Computed values

crystal	system	method	remark	result
a free-standing (01-11) film of 3 cation layers cut from hexagonal (P-3m1) La2O3	indexed on a 3.9 × 3.9 × 6.1 Å cell, bare	r2SCAN on r2SCAN+rVV10 geometries	not checked against measurements	surface energy γ (mean of both faces) 0.77 J/m^2; energy relative to the bulk hexagonal (P-3m1) phase 436.5 meV per cation; magnitude of the vacuum-level step across the film 0.00 eV
amorphous TiO2 with 4.1 OH per nm²	tricarbonyl(1,3-cyclohexadiene)ruthenium adsorbed, 1.46 nm² cell, gas at 10 Pa	transition-state theory on rev-vdW-DF2//r2SCAN+rVV10	not checked against measurements; one patch of a glass that a learned potential made	log10 of the equilibrium fractional coverage of the molecular (non-dissociated) precursor state at 250 °C, ignoring its reactions -7.2
otherwise hydrogen-terminated Si(001) 2x1 surface with rebonded SB-type steps	reaction NH3(g) → NH2* + H* (dissociative adsorption) at two neighbouring rebonded atoms at a step's foot (bare Si and bare Si), surface cell area 4.73 nm²	transition-state theory on RPBE//r2SCAN+rVV10	r2SCAN+rVV10 missed its lab check on barriers	base-10 logarithm of the rate constant (s⁻¹) at 400 °C, with the adsorbed state as the initial state 10.8; base-10 logarithm of the rate constant (s⁻¹) at 600 °C, with the adsorbed state as the initial state 11.2; base-10 logarithm of the rate constant (s⁻¹) at 800 °C, with the adsorbed state as the initial state 11.5; base-10 logarithm of the rate constant (s⁻¹) at 1000 °C, with the adsorbed state as the initial state 11.7
amorphous In-Zn oxide (In:Zn = 1:1)	O atom (bonded to 4 In and 1 Zn; to 3 In and 1 Zn without the defect; 3.89 Å from the defect) at an O vacancy holding one H (charge -1; as H on metal; the missing O was bonded to 2 In and 1 Zn; nearest metals In at 1.6 Å, In at 1.8 Å, Zn at 2.3 Å, In at 3.2 Å and In at 3.3 Å)	LAK on r2SCAN geometries	such values missed their lab check; a learned potential made the glass; the structure isn't a minimum in HSE06; it may ionize in a larger cell; metals trap two of the electrons, and in HSE06 such forms are almost never as stable as charge +1; the sign means little, as η is near 1	oxygen-17 quadrupolar coupling C_Q -1.41 MHz
tailed-C7 adsorbed on Ir(111)	tailed-C7: a ring of six bare carbon atoms with a seventh on it	RPBE//rev-vdW-DF2	the same calculation in rev-vdW-DF2 missed its lab check	formation energy relative to CH4(g) and H2(g) 15.56 eV
CH2OH* → CHOH* + H* on the Si-terminated tetragonal MoSi2(112) surface	-	harmonic transition-state theory on optB88-vdW//rev-vdW-DF2	the same calculation in rev-vdW-DF2 missed its lab check on barriers; the surface itself rearranges; the barrier may be too low, as DFT didn't follow the whole path	log10 kb (s⁻¹ per site, unit coverages) at 300 °C 2.3
the gas-phase dissociative ionization e⁻ + SiH3(CH2tBu) → SiH2(CH2tBu)⁺ + H + 2 e⁻	-	r2SCAN-D4//ωB97X-D3(BJ)	not checked against measurements	thermodynamic threshold energy at 0 K 10.56 eV
adsorbed Al(CH3CH(CH2)CH3)I2 on γ-TiAl(110) with Al termination	-	detailed balance with unit sticking on optB88-vdW//rev-vdW-DF2	the same calculation in rev-vdW-DF2 missed its lab check on binding energies; some starts fell apart, so it may be short-lived	log10 k_des (s⁻¹) at 200 °C -2.5; log10 k_des (s⁻¹) at 300 °C 1.1; log10 k_des (s⁻¹) at 400 °C 3.6